{"formula": "Fm-3m YN(100) on Pm-3m LaAlO3(100)", "xc": "r2SCAN+rVV10", "interface separation energy [J/m2]": 1.33, "d_min (film–substrate) [Å]": 1.98, "interface dipole [eV]": -0.41}
{"formula": "W(110)/fluorite-structured BaF2(111) interface", "xc": "r2SCAN+rVV10", "remark": "this method failed a lab check: a work of adhesion's change between two substrates", "work of interfacial separation per unit area [J/m2]": 0.78, "W_ad (capped at 2γ_metal) [J/m2]": 0.78, "contact angle [°]": 143}
{"formula": "Cmcm CaPtO3(010) on P63/mmc MoTe2(0001)", "xc": "r2SCAN+rVV10", "interface separation energy [J/m2]": 0.71, "d_min (film–substrate) [Å]": 3.27, "interface dipole [eV]": -2.30}
{"formula": "rhombohedral KDyS2(10-14) covered by α-Co2Si(001)", "xc": "r2SCAN+rVV10", "remark": "this method failed a lab check: work of separation", "interface separation energy [J/m2]": 1.01}
{"formula": "P63/mmc V2AlC(0001) on Fd-3m YPt2(111)", "xc": "r2SCAN+rVV10", "interface separation energy [J/m2]": 4.34, "d_min (film–substrate) [Å]": 2.44, "contact potential difference [eV]": -0.16}
{"formula": "monoclinic Ba2ZnO3(001) covered by tetragonal LaOF(001)", "xc": "r2SCAN+rVV10", "interface separation energy [J/m2]": 1.16, "d_min (film–substrate) [Å]": 2.58, "interface dipole [eV]": 1.89}
{"formula": "W(110)/lithiophosphate-structured Li3PO4(010) interface", "xc": "r2SCAN+rVV10", "remark": "this method failed a lab check: a work of adhesion's change between two substrates", "work of interfacial separation per unit area [J/m2]": 0.70, "W_ad (capped at 2γ_metal) [J/m2]": 0.70, "contact angle [°]": 145}
{"formula": "tetragonal Ba2CaWO6(112) covered by tetragonal HgCdTe2(100) [zincblende (110)]", "xc": "r2SCAN+rVV10", "interface separation energy [J/m2]": 0.70, "d_min (film–substrate) [Å]": 2.16, "interface dipole [eV]": 0.84}
{"formula": "Ga(010)/C40-structured TaSi2(10−11) interface", "xc": "r2SCAN+rVV10", "work of interfacial separation per unit area [J/m2]": 2.32, "W_ad (capped at 2γ_metal) [J/m2]": 2.32, "interface distance d_int [Å]": 1.34}
{"formula": "V(110)/Mg-terminated cubic perovskite-structured KMgF3(001) interface", "xc": "r2SCAN+rVV10", "remark": "this method failed a lab check: a work of adhesion's change between two substrates", "work of interfacial separation per unit area [J/m2]": 0.62, "W_ad (capped at 2γ_metal) [J/m2]": 0.62, "contact angle [°]": 142}
{"formula": "hexagonal WS2(0001) covered by trigonal Sb2Te(0001)", "xc": "r2SCAN+rVV10", "remark": "this method failed a lab check: work of separation", "interface separation energy [J/m2]": 0.28}
{"formula": "Cr(110) on Ta3N5(011) (pseudobrookite structure)", "xc": "r2SCAN+rVV10", "remark": "this method failed its lab check", "work of interfacial separation per unit area [J/m2]": 2.41, "W_ad (capped at 2γ_metal) [J/m2]": 2.41, "contact angle [°]": 103}
{"formula": "L-Mg2NF(101) covered by monoclinic Pt3Si(10-1)", "xc": "r2SCAN+rVV10", "remark": "this method failed a lab check: work of separation", "interface separation energy [J/m2]": 1.54}
{"formula": "hexagonal Hf(10-10) covered by cubic HfN(100)", "xc": "r2SCAN+rVV10", "interface separation energy [J/m2]": 3.60, "d_min (film–substrate) [Å]": 2.25, "contact potential difference [eV]": -1.70}
{"formula": "Re(0001)/rutile-structured SnO2(110) interface", "xc": "r2SCAN+rVV10", "remark": "this method failed a lab check: a work of adhesion's change between two substrates", "work of interfacial separation per unit area [J/m2]": 1.94, "W_ad (capped at 2γ_metal) [J/m2]": 1.94, "contact angle [°]": 113}
{"formula": "orthorhombic Ag2BaSnS4(001) covered by cubic TaN(100)", "xc": "r2SCAN+rVV10", "remark": "this method failed a lab check: work of separation", "interface separation energy [J/m2]": 1.18}
{"formula": "rhombohedral Bi2Te3(0001) covered by hexagonal Sr(0001)", "xc": "r2SCAN+rVV10", "remark": "this method failed a lab check: work of separation", "interface separation energy [J/m2]": 1.26}
{"formula": "tetragonal TeO2(100) covered by orthorhombic GeSe(100)", "xc": "r2SCAN+rVV10", "interface separation energy [J/m2]": 0.61, "d_min (film–substrate) [Å]": 1.90, "interface dipole [eV]": 0.85}
{"formula": "hexagonal Hf(10-10) covered by 413 MAX phase AlTi4N3(0001)", "xc": "r2SCAN+rVV10", "interface separation energy [J/m2]": 4.09, "d_min (film–substrate) [Å]": 2.68, "contact potential difference [eV]": 0.89}
{"formula": "tetragonal ZnSnP2(110) covered by full-Heusler Co2MnAl(110)", "xc": "r2SCAN+rVV10", "remark": "this method failed a lab check: work of separation", "interface separation energy [J/m2]": 2.82}
{"formula": "orthorhombic Ag2GeO3(001) covered by cubic ZnSe(110)", "xc": "r2SCAN+rVV10", "interface separation energy [J/m2]": 1.16, "d_min (film–substrate) [Å]": 1.90, "interface dipole [eV]": -0.36}
{"formula": "InSe(0001) [P6_3/mmc] covered by orthorhombic IrGe(101)", "xc": "r2SCAN+rVV10", "remark": "this method failed a lab check: work of separation", "interface separation energy [J/m2]": 0.38}
{"formula": "tetragonal CrO2(100) covered by cubic HoTl(110)", "xc": "r2SCAN+rVV10", "interface separation energy [J/m2]": 4.24, "d_min (film–substrate) [Å]": 2.11, "contact potential difference [eV]": -2.70}
{"formula": "cubic HfO2(111) covered by MoSi2-type OsAl2(101)", "xc": "r2SCAN+rVV10", "interface separation energy [J/m2]": 1.45, "d_min (film–substrate) [Å]": 1.80, "interface dipole [eV]": 1.40}